Calculations on Ti-substituted Pca2₁ Hf0.5Zr0.5O2, 6.25% of cation sites ((001) film at -2% biaxial strain, one quasi-random Hf15Zr15Ti2O64 cell, lowest unconstrained path found for polarization reversal in 32 formula units) with r²SCAN+rVV10 yield a V_TS per cation of 32.38 Å³ and a calculated band gap (at the transition state) of 3.4 eV.